## GaCuFe [P4/nmm, tetragonal]
r2SCAN meta-GGA results
magnetic moment: 0.80 μ_B/atom